DFT results

We ran r²SCAN-L on PbSnZnSe3 [Imm2] (remark: doubtful: it includes the strain energy of another functional's geometry) and found that its ΔH_f is -0.49 eV/atom.
When GeSSe [Ima2] is calculated with PBEsol+D3, the wavenumber of the lowest-lying optical phonon at the Brillouin zone centre (negative if imaginary) is 76.55 1/cm.
We ran WC on a nanosheet of WS2 (strained -0.5% along both in-plane axes) (remark: without LO-TO splitting) and found that its top zone-centre optical mode is 438 1/cm.
We ran PET-OMat-S (machine-learned potential) on TiNb2Si2 [P4/mbm] and found that its cell volume per atom is 15.8 Å³/atom.
When Mn2SiGe [P21] (+1.6% biaxial strain in the (001) plane) is calculated with DFT-PBEsol, the cell volume per atom is 12.1 Å³/atom.
We ran MS-PBEl on KCu4S3 [P4/mmm] (+1% biaxial strain in the (001) plane) and found that its density of states within about 0.2 eV of the Fermi energy is 0.509 states/eV per atom.
We ran SevenNet-0 (machine-learned potential) on NaAc2OsSe6 [Fm-3m] and found that its ΔH_f is -0.90 eV/atom.
When ordered Sc0.4In0.2Ga0.4N [P-1] is calculated with DFT-PBEsol, the ΔH_f is -0.82 eV/atom.